## reaction Co(tmeda)Cl2* → Co(tmeda)Cl* + Cl* on Si-terminated CoSi2(111) precovered with 6.1 Co per nm², 1.49 nm² cell, tmeda: tetramethylethylenediamine
rev-vdW-DF2 results
remark: this method missed its lab check on clean surfaces' barriers; an adsorbed state may be short-lived; the saddle has no imaginary mode on a rigid slab
activation barrier from the adsorbed reactant: 0.02 eV

## Cl in place of Sc at the metastable CSL interface of Al3Sc (111) and N-terminated wurtzite (B4) AlN (000-1), area per solute 1.16 nm², supercell with 4:13 surface cells, rotation angle 13.9°, in-plane strains in AlN of 3.2% and 3.2%
DFT-r2SCAN results
remark: not checked against measurements; an idealized interface, with no sites tried inside the AlN; the clean interface may be only metastable; the conductor would break within itself first; the fracture surfaces are metastable; includes a transfer of charge that parted faces wouldn't have
free-surface segregation energy from a substitutional site in bulk Al3Sc (negative if bound) (solute on the AlN fracture surface): -4.07 eV

## layered hexagonal (held flat) GaN with Be on 8.33% of the cation sites and Zr on 8.33% of the cation sites, stress-free, one quasi-random Ga40Be4Zr4N48 cell
r2SCAN+rVV10 results
remark: not checked against measurements
energy relative to the wurtzite phase: 363.9 meV per formula unit

## 0.5 ML O(3-fold hollow)/W(110)-(2×1), adsorbed product of the step AlMe3 → AlMe2* + Me*, adsorbed at an areal density of 0.88/nm²
r2SCAN on r2SCAN+rVV10 geometries results
remark: the product may have lower forms
work function with the adsorbate: 4.86 eV

## Si (silicon), substitutional As impurity adjacent to a substitutional Se impurity, q = 0, S = 1/2, approximately C_3v symmetry
DD-PBE0 on HSE06 geometries results
remark: probably depends on the cell's size
net spin on all the As atoms: 0.01 electrons
net spin on all the Se atoms: 0.03 electrons
net spin on all the Si atoms: 0.97 electrons

## the reaction cyclo[C(CC)CHCHCHCH]* → CHCHCHCHCCC* on Mo(110) precovered with 10.7 O per nm², 1.12 nm² cell
RPBE//rev-vdW-DF2 results
remark: not checked against measurements; the layer rearranges into a higher form than its reference, and a lower one may exist; the layer has a lower arrangement that the search missed
reaction energy (each species adsorbed separately): 0.52 eV

## F on S's site in free-standing monolayer MoS2 (2H) under 2% biaxial compression
DFT-HSE06 results
remark: such values missed their lab check
transition level above valence band (+1/0): 1.20 eV
transition level below conduction band (+1/0): 1.30 eV
transition level relative to the vacuum level (+1/0): -5.08 eV
transition level above valence band (0/-1): 2.32 eV
transition level below conduction band (0/-1): 0.18 eV
transition level relative to the vacuum level (0/-1): -3.96 eV

## H adsorbed on clean Au(100), coverage 11.9 nm⁻², reaction 1/2 H2(g) → H(surface), in-plane supercell area: 1.34 nm2
RPBE//r2SCAN+rVV10 results
remark: r2SCAN+rVV10 missed its lab check
mean reaction energy (from zero up to this coverage): 0.31 eV
mean reaction energy (from 8.9 per nm² up to this coverage): 0.43 eV

## zinc-blende GaAs (space group F-43m), interstitial Ta, charge +2, spin 3/2, about Td symmetry, nucleus: As with 4 Ga at 2.48 to 2.54 Å and 1 Ta at 2.84 Å, 2.84 Å from the atom with the most spin, mean of 6 alike
DFT-HSE06 results
quadrupole coupling eQVzz/h of ⁷⁵As: -29.1 MHz
field-gradient asymmetry η: 0.75
net spin on the atom (in its Voronoi cell): 0.107 electrons
net p spin on the atom (in its PAW sphere): 0.034 electrons
net d spin on the atom (in its PAW sphere): 0.004 electrons

## monoclinic gallium oxide, Rh substituting for Ga, octahedral Ga position, charge q = 0, defect density 1e20 cm⁻³
HSE06 (partly with r2SCAN force constants) + T-matrix and Boltzmann transport results
remark: the same calculation in r2SCAN missed its lab check; the longest shear waves are probably too slow
mean phonon-defect scattering rate (1 THz): 0.11 ns⁻¹

## hydroxylated α-Al2O3(0001) with a bridging OH density of 15.3 nm⁻², gain peak (mostly the O-H stretch of weakly hydrogen-bonded OH bonded to two Al) in the infrared difference spectrum (after less before, reacting groups only, field normal to the surface, 20 cm-1 line width) of the step O-H* + HfI4 → O-HfI3* + HI, slab model with a cell area of 1.4 nm²
r2SCAN+rVV10 results
remark: such values missed their lab check in r2SCAN+rVV10; the product may have lower forms
harmonic wavenumber: 3752 cm-1

## TS for the homogeneous vapor-phase exchange of ligands that converts Nb(CH3)3Cl2 and BH3 into NbH(CH3)2Cl2 and BH2CH3, singlet pathway
ωB97X-D3(BJ) results
magnitude of the imaginary frequency: 109 cm-1
total Hirshfeld charge on the first reactant's atoms: 0.08 e

## β-Si3N4(0001) surface with 6.0 NH2 and 6.0 NH groups per nm², etch step (*N)2SiF2 + HF(g) + HF(g) → (*N)SiF3 + *NH + HF(g) (HF breaking the Si-N back bond, with a second HF as the proton's relay; once the site has reacted with 1 HF; the site also has a dative bond to *NH2), in-plane supercell area: 1.50 nm2
r2SCAN+rVV10 results
remark: this method missed its lab check on barriers; a barrierless path may exist; a higher saddle may lie on the way; a lower path may exist; the saddle covers only a later part of the step; the saddle covers only part of the step
reverse barrier (from the adsorbed products): 0.76 eV

## HfO2 (hafnium oxide) (space group Pca21), O self-interstitial adjacent to the O self-interstitial, charge 0, at a 3-fold site of O, C1 symmetry, local vibrational mode: the highest of 2, mainly a stretch of O-O
RPBE at r2SCAN's lattice results
remark: its lab check passed, but had no case like this
harmonic wavenumber: 895 cm-1

## zircon-type hafnium silicate, Ti substituting for Hf adjacent to Y substituting for Hf, charge 0, spin 1/2, about C1 symmetry, nucleus: Hf with 8 O at 2.08 to 2.69 Å, 4.74 Å from the atom with the most spin
DFT-HSE06 results
remark: the isotropic part lacks core polarization
isotropic ¹⁷⁷Hf hyperfine coupling a: -6.83 MHz
axial ¹⁷⁷Hf hyperfine coupling b (A∥ = a + 2b): 0.68 MHz

## bare Rh(111), intact adsorbed Ti(OMe)4, coverage 1.01 per nm²
r2SCAN on r2SCAN+rVV10 geometries results
work function with the adsorbate: 4.14 eV

## In-Ga-Zn oxide (amorphous, 5:1:6 metal atomic ratio), O atom (bonded to 2 In, 1 Ga and 1 Zn; 3.20 Å from the defect) at an O vacancy (charge +2; the missing O was bonded to 1 In and 3 Zn; nearest metals Zn at 2.2 Å, In at 2.3 Å, Zn at 2.3 Å, Zn at 2.9 Å and Zn at 3.7 Å)
LAK on r2SCAN geometries results
remark: such values missed their lab check; a learned potential made the glass; includes a lasting rearrangement of the glass
quadrupole coupling C_Q of ¹⁷O: -1.66 MHz

## amorphous In-Ga-Zn oxide (In:Ga:Zn = 1:2:1), O atom (bonded to 2 In and 2 Ga; 3.50 Å from the defect) at an O vacancy holding two H (charge 0; as two H on metals; the missing O was bonded to 2 In, 1 Ga and 1 Zn; nearest metals Zn at 2.1 Å, In at 2.2 Å, Ga at 2.3 Å, In at 2.4 Å and In at 3.3 Å)
LAK on r2SCAN geometries results
remark: such values missed their lab check; a learned potential made the glass
quadrupole coupling C_Q of ¹⁷O: 1.94 MHz

## dissociation of adsorbed cyclo[CH2CH2CH2CH2CH2] into cyclo[CH2CH2CH2CH2CH]* and H* on Pt(111)
rev-vdW-DF2 results
remark: not checked against measurements
reaction energy (each species adsorbed separately): -0.17 eV

## In-Ga-Zn oxide (amorphous, 2:1:1 metal atomic ratio), O atom (neighbours Zn at 1.99 Å (which has 4 O), Zn at 2.02 Å (5 O), Zn at 2.06 Å (4 O), In at 2.22 Å (6 O)), quenched structure 6, no defects, broadening of 1 eV, energy axis shifted so the ZnO peak matches experiment
r2SCAN with a full core hole results
remark: not checked against measurements; a learned potential made the glass
peak cross-section of the O K-edge absorption (1st of 3 peaks): 1.50 Mb
peak cross-section of the O K-edge absorption (2nd of 3 peaks): 0.70 Mb
peak cross-section of the O K-edge absorption (3rd of 3 peaks): 0.46 Mb

## α-cristobalite SiO2(101) with 4.9 single silanols per nm², reaction O-Sn(NMe2)3* + H2S → O-Sn(NMe2)2(SH)* + HNMe2 (co-reactant's ligand exchange; following O-H* + Sn(NMe2)4 → O-Sn(NMe2)3* + HNMe2; the grafted Sn is bonded to one O of the surface), 1.63 nm² cell
transition-state theory on HSE06-D3(BJ)//r2SCAN+rVV10 with a ωB97M-V cluster correction results
remark: r2SCAN+rVV10 missed its lab check on barriers
log10 of the rate constant of crossing the barrier in s⁻¹ (from an intermediate, 300 °C): 10.4
log10 of the rate constant of crossing the barrier in s⁻¹ (from an intermediate, 400 °C): 10.7

## excess chlorine atom in a-Ta50N32O18, averaged over cells
DFT-r2SCAN results
remark: not checked against measurements; a cell of the glass isn't fully settled; the settled glass's own saddles weren't calculated, which makes the barrier unsure; a most stable site has a host atom moved to another place, and a lower one may have been missed; an unconverged hop may be higher; leaves out a cell with no converged saddle; a learned potential made the glass
zero-point correction to the activation energy of diffusion: 0.00 eV

## monoclinic zirconia (space group P21/c), La substituting for Zr adjacent to Nb substituting for Zr, ground-state structure at each charge state q
DFT-HSE06 results
remark: the supercell may bias an open shell's anisotropy; its two charges lie on unlike sites or axes; not checked against measurements
transition level above the valence band top at a hydrostatic volume change of -1.5% (0/-1): 4.060 eV
transition level above the valence band top at a hydrostatic volume change of +1.5% (0/-1): 4.025 eV
transition level above the valence band top at +2% biaxial strain in the (001) plane (0/-1): 3.884 eV
transition level above the valence band top at -1% strain under uniaxial stress along [100] (0/-1): 4.080 eV
transition level above the valence band top at +1% strain under uniaxial stress along [100] (0/-1): 3.985 eV

## rutile titanium dioxide, Os substituting for Ti, charge +3, spin 1/2, about D2h symmetry, nucleus: Ti with 6 O at 1.85 to 2.07 Å, 3.07 Å from the atom with the most spin, mean of 2 alike
PBEsol on HSE06 geometries results
remark: not checked against measurements; the sign means little, as η is near 1
quadrupole coupling eQVzz/h of ⁴⁷Ti: 9.89 MHz

## polar orthorhombic (Pca21) HfO2 with Be on 3.12% of the cation sites and compensating vacancies on 1.56% of the O sites, εxx = εyy = +2% referred to the polar phase's (001) plane, this phase's own lowest-energy orientation, one SQS realization, Hf31BeO63
r2SCAN+rVV10 results
remark: not checked against measurements
energy relative to the polar Pca21 film: -5.3 meV per formula unit

## ZnO (zinc oxide), S substituting for O adjacent to S substituting for O, charge +1, spin 1/2, about Cs symmetry, nucleus: Zn with 2 O at 1.89 Å and 2 S at 2.27 Å, 2.27 Å from the atom with the most spin
DFT-HSE06 results
remark: this charge is never the stable one; the isotropic part lacks core polarization
principal ⁶⁷Zn hyperfine value (smallest in size): -15.4 MHz
principal ⁶⁷Zn hyperfine value (middle in size): -22.6 MHz
principal ⁶⁷Zn hyperfine value (largest in size): -29.6 MHz

## amorphous In-Ga oxide (In:Ga = 3:1), O atom (bonded to 2 In and 2 Ga at 1.97 to 2.33 Å), defect-free, quenched sample 6
HSE06 on r2SCAN geometries results
remark: such values missed their lab check; a learned potential made the glass
quadrupole coupling C_Q of ¹⁷O: 1.12 MHz

## clean (10-10) surface of AlN, reaction N2H4(g) → NH2* + NH2* (dissociative adsorption; NH2 goes to the Al atom and NH2 to the N atom) at two bonded surface atoms (bare Al and bare N), 1.23 nm² simulation cell
HSE06-D3(BJ)//r2SCAN+rVV10 results
remark: not checked against measurements; one fragment hasn't reached its own site; other bonds change too
reaction energy (from the separated reactants to the product): -2.59 eV

## Al1 Ga3 P4 (space group P-43m), B in an interstitial position, atomically ordered alloy
DD-RSH-CAM results
distance from the B atom to its nearest neighbour, P (charge +3): 1.96 Å
distance from the B atom to its nearest neighbour, P (charge +1): 1.88 Å
distance from the B atom to its nearest neighbour, P (charge 0): 1.88 Å
distance from the B atom to its nearest neighbour, P (charge -1): 1.83 Å

## indium gallium oxide (amorphous, 2 In per 1 Ga), Ga atom (bonded to 4 O; 3.33 Å from the defect) at interstitial H (charge -1; as H on metal; nearest metals In at 1.9 Å, In at 1.9 Å, Ga at 2.3 Å, In at 3.2 Å and Ga at 3.3 Å)
DFT-r2SCAN results
remark: such values missed their lab check; a learned potential made the glass; usually not the lowest form at this charge
quadrupole coupling C_Q of ⁷¹Ga: 24.7 MHz
field-gradient asymmetry η: 0.42

## near-interface O vacancy in SiO2/Si(110), distance to interface 1 = 2.4 Å, in a-SiO2, Si coordination number 2
DFT-r2SCAN results
remark: one site in one model; one charge is only metastable; not converged with the cell's size; the same calculation in HSE06 missed its lab check
transition level above valence band of Si (+2/0): -1.22 eV

## a 6-atom Mg cluster on bare MgO(100), lowest form found, unreacted with the surface
r2SCAN+rVV10 results
remark: this method missed its lab check; a larger cell may hold a lower, longer shape
binding energy per atom against isolated adatoms (positive if bound): 0.38 eV
energy to detach one atom as an isolated adatom: 0.88 eV
energy per atom relative to the bulk metal: 0.89 eV
binding energy per atom against free atoms (positive if bound): 0.93 eV
energy to split into adsorbed clusters of 4 and 2 atoms: 1.19 eV
energy to split into adsorbed clusters of 3 and 3 atoms: 1.40 eV